Calculated properties

Cs2K4Zn2O5 [P42/mnm, #136]; r²SCAN; net moment 0.00 μB/atom
Y8Sc18GaN27 [P3m1, #156]; r2SCANh; volume 12.3 Å³/atom
V3Si2O8 [Cmce]; r2SCAN+rVV10; largest atomic moment 1.75 μB; magnetisation 0.00 T; lead of parallel spins over the best other order -124 meV per magnetic atom
Ca2VO3 [P-3m1]; HSE06; calculated band gap 3.12 eV
InZr3N2 [P63/mmc], (0001) surface, slab: large; RPBE; adsorption energy of H by RPBE -1.31 eV
SeOF2 [P21, #4]; DD-r2SCANH with spin-orbit coupling; excess of the least direct gap over the band gap by DD-r2SCANH 0.06 eV
Na3PtIn3O8 [C2/m, #12]; NEVPT2; energy of Cr³⁺'s ⁴T2 band 2.219 eV; energy of Cr³⁺'s ⁴T1(F) band 3.27 eV
Ag18Bi5IrSe18 [P1, #1]; HSE06; calculated band gap 0.79 eV